{"formula": "hexagonal AlBNAs", "sg": "P-6m2, #187", "xc": "PET-OMat-S+D3(BJ) (machine-learned potential)", "C44 [GPa]": 3.30, "Hill-averaged Poisson ratio": 0.300}
{"formula": "hexagonal In5Hg", "sg": "P-6m2, #187", "xc": "r2SCAN", "ΔHf [eV atom⁻¹]": 0.02}
{"formula": "zinc-blende SiGe", "case": "+2.4% biaxial strain in the (110) plane", "xc": "PBEsol", "density [g/cm3]": 3.794, "mean NN distance [Å]": 2.415, "minimum first-shell coordination distance d_min of Si [Å]": 2.415, "maximum first-shell bond length around silicon [Å]": 2.443, "strain perpendicular to the (110) plane [%]": -0.992}
{"formula": "trigonal MoVS2Te2", "sg": "P3m1, #156", "xc": "r2SCAN+rVV10", "electronic DOS in a window of about ±0.2 eV centered on the Fermi energy [states/eV per atom]": 0.155, "spin polarization near EF [%]": -45.30, "maximum spin magnetic moment on a single atom [μ_B]": 0.938}
{"formula": "orthorhombic PdPtSi2", "sg": "Pmc2_1, #26", "case": "+2.4% biaxial strain in the (010) plane", "xc": "PBE", "electronic DOS in a window of about ±0.2 eV centered on the Fermi energy [states/eV per atom]": 0.253, "strain energy [meV atom⁻¹]": 11.77, "direction-averaged in-plane stress σip (positive for tension) [GPa]": 4.981}
{"formula": "rhombohedral Zn4CdSSe4", "sg": "R3m, #160", "case": "+1.5% uniaxial strain along [0001]", "xc": "Stillinger-Weber (force field)", "atomic volume [Å3/atom]": 23.3}
{"formula": "cubic Ge2ZrSnO6", "sg": "Fm-3m, #225", "xc": "PBEsol", "atomic volume [Å3/atom]": 13.3}
{"formula": "trigonal AlInNSb", "sg": "P3m1, #156", "xc": "PBEsol", "density [g/cm3]": 5.395, "mean NN distance [Å]": 2.156, "unit cell dimension a [Å]": 3.878, "c lattice constant [Å]": 6.560, "average nearest-neighbor distance at the 4-coordinate N site [Å]": 2.194}